LiGd2MoO6 (C2/m) by r²SCAN+U => mean atoms-in-molecules (AIM) charge on Li 0.90 e, mean atoms-in-molecules (AIM) charge on Gd 2.16 e, mean atoms-in-molecules (AIM) charge on Mo 2.61 e, mean atoms-in-molecules (AIM) charge on O -1.31 e